Calculated properties

CsCoAuAs [P4/nmm] by r2SCAN meta-GGA -> magnetization M 0.00 μB/atom
Mn₂NBr [#122] by r2SCAN meta-GGA -> magnetization M 0.00 μB/atom
LaNi₄Rh [#65] by r2SCAN meta-GGA -> magnetization M 0.37 μB/atom
Ti₄Al₃ [#191] by r2SCAN meta-GGA -> magnetization M 0.00 μB/atom
PbYVWO₈ [#82] by r2SCAN meta-GGA -> magnetization M 0.00 μB/atom
NaLiGeO3 [C2/m] by r2SCAN meta-GGA -> magnetization M 0.00 μB/atom
RbCrClF₂ [#63] by r2SCAN+U -> magnetization M 0.00 μB/atom
Rb5In4I9 [P-3m1] by r2SCAN meta-GGA -> magnetization M 0.00 μB/atom
Rb₂FeScO₄ [#7] by r2SCAN+rVV10 -> magnetization M 0.00 μB/atom
ScIr₂Si₂ [#57] by r2SCAN meta-GGA -> magnetization M 0.00 μB/atom
mercury selenide [#167] by r2SCAN+rVV10 -> magnetization M 0.00 μB/atom
β-CsCrI3 [Pbcn] by DFT (PBE) -> magnetization M 0.00 μB/atom